Calculations on the (110) facet of Sc3Au2Cu (P4/mmm) (thickness t = 11.7 Å) with hybrid DFT (HSE06) yield a theoretical E_gap of 0.00 eV. In experiments on TaN (ε, hexagonal, P-62m), the band gap is 0 eV (a metal, no gap). Calculations on θ-TaN (P-6m2) with hybrid DFT (HSE06) yield a theoretical E_gap of 0.00 eV. With BEEF-vdW, we obtain for CaRuNiSi2 (I-4m2) an average DOS within approximately ±0.2 eV of the Fermi level of 0.381 states/eV per atom. With DFT (r2SCAN), we obtain for the (11-20) surface of Nb4B2SnAs (P-6m2) (6.6 Å film) an average DOS within approximately ±0.2 eV of the Fermi level of 0.551 states/eV per atom.